DFT-r2SCAN predicts that the (10-10) surface of PdNiSn2 in P-3m1 (3.5 Å film) has a mean distance to the nearest neighbour of 2.539 Å, a distance between the film's outermost nuclei of 1.773 Å and a shortest distance between two atoms of 2.511 Å.
DFT-r2SCAN gives Y3Sn3Ge in Cmcm (remark: doubtful: the cell and its end members may not have kept one structure) an energy of mixing from Y3Ge4 and Y3Sn4 in the Cmcm structure of 45.44 meV/atom.